formula; space group; theory; result
LaEu2TaO6; C2/m; r2SCAN; μ_Eu 6.70 μ_B
orthorhombic Cr3Mo2V; Cmmm, no. 65; r2SCAN; "μ_V -1.15 μ_B; μ_Mo -0.59 μ_B"
trigonal Br6PuScTl; P-31c, no. 163; r2SCAN+U; "μ_Sc 0.17 μ_B; μ_Pu 5.42 μ_B"
monoclinic CrSe4Tl2U; P2/m, no. 10; r2SCAN+rVV10; "μ_Cr 3.35 μ_B; μ_U 2.28 μ_B"
orthorhombic NpRa2S4; Pbam, no. 55; r2SCAN+rVV10; μ_Np 2.93 μ_B
cubic CuFe3N; Pm-3m, no. 221; r2SCAN; "μ_Fe 2.51 μ_B; μ_Cu 0.07 μ_B; μ_N 0.04 μ_B"
Fe2NiSi; P4/mmm; r2SCAN; "μ_Fe 2.59 μ_B; μ_Ni 0.28 μ_B; μ_Si -0.12 μ_B"
orthorhombic Am3N4Y; Cmmm, no. 65; r2SCAN; μ_Y 0.06 μ_B
La3SbN; P63/mmc; r2SCAN+rVV10; μ_La 0.05 μ_B
tetragonal Si2TeY5; I4/mcm, no. 140; r2SCAN; μ_Si -0.04 μ_B
monoclinic AmO6SbYb2; P2_1/c, no. 14; r2SCAN; "μ_Yb -0.32 μ_B; μ_Am 5.79 μ_B"
rhombohedral AlFe8Ti3; R3m, no. 160; r2SCAN; μ_Al -0.13 μ_B
Ac3NiGa2O9; P-3m1; r2SCAN+U; μ_Ni 1.25 μ_B
cubic Cr3NZn2; P4_132, no. 213; r2SCAN; μ_N -0.07 μ_B
monoclinic CLa4N; P2/m, no. 10; r2SCAN+rVV10; μ_C -0.03 μ_B
tetragonal Fe4Ni5; I4/mmm, no. 139; r2SCAN; μ_Fe 3.04 μ_B